V2CrZn (space group #123) by r²SCAN with spin–orbit coupling -> magnetic anisotropy constant K -0.11 MJ/m³, E_MCA -0.018 meV per magnetic atom